{"formula": "diamond cubic Si", "sg": "Fd-3m", "case": "Se_Si–O_i center, charge +1, spin 1/2, about Cs symmetry, nucleus: Si with 3 Si at 2.34 Å and 1 Se at 2.43 Å, 4.22 Å from the atom with the most spin", "xc": "HSE06 hybrid DFT", "remark": "probably depends on the cell's size; the isotropic part lacks core polarization", "²⁹Si principal hyperfine coupling constant (smallest in magnitude) [MHz]": 1.31, "median-magnitude eigenvalue of A(²⁹Si) [MHz]": 1.61, "²⁹Si A-tensor eigenvalue of greatest magnitude [MHz]": -19.8}